Within r2SCAN-D4//ωB97X-D3(BJ), the gas-phase electron-impact dissociative ionization NiCl2(NH3) + e⁻ → NH3⁺ + NiCl2 + 2e⁻ (remark: not checked against measurements) is found to have a thermochemical threshold at 0 K of 11.11 eV.
Within ωB97M-V//ωB97X-D3(BJ), the gas-phase ion-pair formation e⁻ + Cu(OtBu) → Cu⁻ + OtBu⁺ (rearranged) + e⁻ (remark: not checked against measurements) is found to have a thermochemical threshold at 0 K of 7.38 eV.